DFT results

dissociation of adsorbed cyclo[CH(O)CHCHCHCH] into adsorbed Cp and O on Mo(111); harmonic transition-state theory on rev-vdW-DF2 (remark: this method missed its lab check on barriers); log10 of the forward rate constant in s⁻¹ (200 °C): 10.6; log10 of the forward rate constant in s⁻¹ (300 °C): 11.1; log10 of the forward rate constant in s⁻¹ (400 °C): 11.5; log10 of the backward rate constant in s⁻¹ (300 °C, per site at unit coverages): -2.2
Cl-covered Pd(110) at a coverage of 9.3 Cl atoms/nm², starting from the clean surface, removal of one surface atom as Pd(g), surface unit cell of 0.86 nm²; RPBE//r2SCAN+rVV10 (remark: not checked against measurements; a rebuilt layer, which a real surface needn't reach; an upper bound; its electronic state is in doubt; r2SCAN+rVV10's magnetism here may be an artefact); removal energy (at the easiest site found, with any ligands taken from the surface): 3.22 eV
Rh self-adatom on Rh(111) with 25 at.% Mn in the outermost layer; transition-state theory on PBEsol (remark: not checked against measurements; the added element's arrangement is assumed); rate per path of hopping in the easiest direction (25 °C): 1.8e+08 s⁻¹; rate per path of hopping in the easiest direction (100 °C): 1.2e+09 s⁻¹; rate per path of hopping in the easiest direction (250 °C): 9.5e+09 s⁻¹; rate per path of hopping in the easiest direction (400 °C): 3e+10 s⁻¹
clean Y<sub>2</sub>O<sub>3</sub>(111) (bixbyite, space group Ia-3), surface O atom (bonded to 3 Y; 0.3 Å below the surface's top heavy atom; one of 12 alike); r2SCAN on r2SCAN+rVV10 geometries; Bader charge of O (ground state): -1.45 e; Bader charge of O (with the core hole, counting its charge): -0.85 e; range of the initial-state O 1s shifts over the like atoms (highest less lowest): 0.52 eV
gas-phase dissociative ionization e⁻ + TaMe4 → TaMe3 + CH3⁺ + 2 e⁻; CCSD(T)//ωB97X-D3(BJ) (remark: not checked against measurements; a structure keeps a stray imaginary mode; a ground state's spin is unsure); thermochemical threshold energy at 0 K: 12.80 eV
gas-phase reaction AsF3 → AsF2 + F; r2SCAN-D4//PBE0-D3(BJ); bond dissociation enthalpy at 298 K: 484.2 kJ/mol
monoclinic HfO2 (space group P21/c), vacancy of O, on the O site with 3 Hf neighbours at a mean 2.08 Å, net spin 0 μB at charge +2 and 1 μB at charge +1; HISS; mass-weighted displacement ΔQ between the charge states (+2/+1): 3.67 amu^½ Å; largest displacement of an atom between the charge states (+2/+1): 0.22 Å
a-C:H with a hydrogen content of 36 at.% (simulation cell C<sub>96</sub>H<sub>54</sub>), one CO2 molecule, energetically preferred site in one glass model, centered 2.25 Å from the nearest atom of the unperturbed network, closest approach O–H at 2.31 Å, guest at rest; r2SCAN+rVV10 (remark: the glass is a bond-switching model; for the intact gas, which may also react with the glass); Bader charge of the molecule: -0.06 e; longest bond length in the molecule: 1.169 Å; largest displacement of an atom of the glass: 0.28 Å; strain energy of the glass: 0.05 eV
4H-SiC, V<sub>C</sub>–V<sub>C</sub>, at the h site of C and the k site of C, spin moment 0 μB in charge state +2 and 1 μB in charge state +1; DD-r2SCAN; transition level above valence band (+2/+1): 1.36 eV; transition level below conduction band (+2/+1): 2.14 eV
gaseous SiHMe3, name: trimethylsilane; ωB97X-D3(BJ); Si-H distance (center to ligand): 1.494 Å; Si-C distance (center to ligand): 1.873 Å; C-Si-C angle: 110 degrees; C-Si-H angle: 109 degrees
hydroxylated α-Al<sub>2</sub>O<sub>3</sub>(0001) termination with 15.3 μ-OH/nm², C atom (in CH3Al; bonded to 3 H and Al) of the adsorbed product of the step O-H* + O-AlMe2* → (O)2AlMe* + CH4 (earlier: AlMe3 monomer binds at O-H and loses Me as CH4), θ = 0.73 nm⁻²; r2SCAN+rVV10 (remark: the product may have lower forms); bond length C-H: 1.09 Å; bond length C-Al: 1.94 Å; height above the adsorbate-free surface's top heavy atom: 3.0 Å
fragmentation of gaseous HfCl<sub>3</sub>(NC<sub>4</sub>H<sub>8</sub>) into HfCl<sub>3</sub> and NC<sub>4</sub>H<sub>8</sub>⁻ upon electron capture, ligand: pyrrolidino; B2GP-PLYP-D3(BJ)//ωB97X-D3(BJ) (remark: not checked against measurements); thermochemical threshold energy at 0 K: 3.81 eV
L12 LaPd3 (space group Pm-3m), r2SCAN structure; r2SCAN + Boltzmann transport with a constant relaxation time (remark: this method missed its lab check on Hall coefficients for a constant mean free path); ordinary weak-field Hall coefficient at 295 K (negative if electron-like): 0.770 ×10⁻¹⁰ m³/C
monoclinic ZrO<sub>2</sub>, Au<sub>Zr</sub> center, ground-state structure at each charge state q; DFT-HSE06 (remark: the supercell may bias an open shell's anisotropy; not checked against measurements); slope of the formation energy with tensile biaxial strain in the (001) plane (charge +2, Fermi level at the valence band top): 108 meV/%; slope of the formation energy with tensile strain under uniaxial stress along [100] (charge +2, Fermi level at the valence band top): 62 meV/%
amorphous InGaZnO<sub>4</sub> cooled from the melt at 3 K/ps, Zn atom (neighbours O at 1.90, 1.92, 1.95 and 2.12 Å; nearest metal Zn at 2.82 Å; 2.53 Å from the defect) at interstitial H (charge +1; as a hydroxyl; nearest metals Zn at 2.4 Å, Zn at 2.5 Å, In at 2.6 Å, Ga at 2.9 Å and In at 3.0 Å); HSE06 ΔSCF on r2SCAN geometries (remark: not checked against measurements; a learned potential made the glass; includes a lasting rearrangement of the glass; without the cell's charged background, about 0.2 eV higher per unit of positive charge); core-level Zn 2p binding-energy shift (relative to its element's mean in the defect-free film): 0.31 eV
Cl dopant at the O site of amorphous In-Zn-O with cation ratio In:Zn = 1:2, E<sub>F</sub> = CBM, chemical-potential references ½Cl<sub>2</sub>, ½O<sub>2</sub>; HISS (remark: a learned potential made the glass; not checked against measurements; some of its traps are shallow in r2SCAN, and may ionise in a larger cell); standard deviation over sites of the formation energy (charge -1): 0.97 eV
gas-phase reaction [BH2(OEt)]2 → 2 BH2(OEt); ωB97M(2)//PBE0-D3(BJ) (remark: not checked against measurements); dissociation enthalpy at 298 K: 48.5 kJ/mol
Si–C scission (cluster: SiF<sub>3</sub>-CH<sub>3</sub>, model for: low-k OSG, etchant: aq. HF<sub>2</sub>⁻), with 3 extra explicit water molecules and 1 M etchant, via an associative route; LC-ωPBE-D3(BJ)/SMD//B3LYP-D4 (remark: this method missed its lab check); Gibbs energy of the product complex relative to the separated reactants (25 °C): -87.4 kJ/mol
methyl-terminated amorphous SiO<sub>2</sub> with residual OH (2.8 Si-CH<sub>3</sub> and 1.4 OH per nm²), a model of SiOCH, reaction O-[C3H9Si]* + Ru(EtCp)2 → O-Ru(EtCp)* + [C3H9Si]EtCp (Ru(EtCp)2 = bis(ethylcyclopentadienyl)ruthenium) at a full inhibitor layer of (diethylamino)trimethylsilane (bound by SiMe3(NEt2) + H* → SiC3H9* + C4H11N; 0.7 per nm²), 1.45 nm² surface unit cell; rev-vdW-DF2//r2SCAN+rVV10 (remark: not checked against measurements; from a constrained structure, not a true saddle; one patch of a glass that a learned potential made; the slab may have a lower form); transition-state energy (relative to the separated reactants): 3.70 eV; activation barrier (from the adsorbed state): 4.42 eV
vitreous Al<sub>3</sub>O<sub>3</sub>N, one Ar atom, bottleneck in one glass model, ring made of 6 Al, 2 N and 4 O atoms, centred 0.66 Å from the nearest unperturbed host atom, closest guest–host contact Ar–Al at 2.27 Å; PBE0-D3(BJ) on r2SCAN+rVV10 geometries (remark: not checked against measurements; a learned potential made the glass; bonds of the glass change); barrier to permeation (highest point of the easiest path through the glass, relative to the free gas): 5.45 eV; barrier to diffusion (highest point of the easiest path through the glass, relative to the lowest site): 3.24 eV
isolated neutral Li–Pd diatomic system, most stable electronic state found, E = 0 for the dissociated atoms; scalar-relativistic MP2 (remark: not checked against measurements); interaction energy (0.1 Å apart): 9309.6 eV; interaction energy (0.125 Å apart): 6410.0 eV; interaction energy (0.15 Å apart): 4643.3 eV; interaction energy (0.2 Å apart): 2733.1 eV; interaction energy (0.25 Å apart): 1772.4 eV; interaction energy (0.3 Å apart): 1193.5 eV
chlorine-covered silicon (001) 2×1 surface, reaction SiH4(g) + Cl* → H* + SiH3Cl(g) (exchange with a surface group; the two bonds swap partners) at a surface Ge atom next to Ge, surface cell area 2.36 nm²; r2SCAN+rVV10 (remark: not checked against measurements; a higher saddle may lie on the way; includes a rearrangement after desorption; other bonds change too; the saddle covers only a later part of the step); overall barrier (largest rise from any state to a later one, desorption included): 1.37 eV
In-Ga-Zn oxide (amorphous, 2:1:3 metal atomic ratio), In atom (bonded to 5 O; 3.78 Å from the defect) at an O vacancy (charge 0; the missing O was bonded to 2 In and 1 Zn; nearest metals Zn at 1.7 Å, In at 1.9 Å, In at 2.1 Å, In at 3.3 Å and Zn at 3.5 Å); DFT-r2SCAN (remark: such values missed their lab check, which had only other elements; a learned potential made the glass; it may ionize in a larger cell); quadrupole coupling C_Q of ¹¹⁵In: -161 MHz; field-gradient asymmetry η: 0.73
amorphous In-Ga-Zn oxide (In:Ga:Zn = 1:1:2), Zn atom (bonded to 4 O at 1.95 to 2.01 Å), defect-free, quenched sample 3; DFT-r2SCAN (remark: such values missed their lab check; a learned potential made the glass); quadrupole coupling C_Q of ⁶⁷Zn: 14.0 MHz; field-gradient asymmetry η: 0.68